InAl2PAs2 in Cm
functional: GGA-PBEsol
transverse elastic wave velocity in the polycrystal: 2.985 km s⁻¹
elastic Debye temperature θD: 345.5 K

BaCaC4N4S4 in C2
functional: GGA-PBEsol
transverse elastic wave velocity in the polycrystal: 1.978 km s⁻¹
elastic Debye temperature θD: 246.9 K

CsBi2F7 in Cmmm
functional: SOGGA
transverse elastic wave velocity in the polycrystal: 1.748 km s⁻¹
elastic Debye temperature θD: 217.4 K

GeSi4 in C2/m
functional: r²SCAN
transverse elastic wave velocity in the polycrystal: 4.742 km s⁻¹
elastic Debye temperature θD: 569.2 K

TiTaGe2 in Pmmm
functional: GGA-PBEsol
transverse elastic wave velocity in the polycrystal: 2.644 km s⁻¹
elastic Debye temperature θD: 349.3 K

Li2AlCoO4 in P2/m
functional: N12
transverse elastic wave velocity in the polycrystal: 4.994 km s⁻¹
elastic Debye temperature θD: 829.1 K

GaAl4N5 in Immm
functional: GGA-PBEsol
transverse elastic wave velocity in the polycrystal: 6.546 km s⁻¹
elastic Debye temperature θD: 1052 K

In3Ga2Sb3Te3 in Pmm2
functional: GGA-PBEsol
transverse elastic wave velocity in the polycrystal: 1.665 km s⁻¹
elastic Debye temperature θD: 171.4 K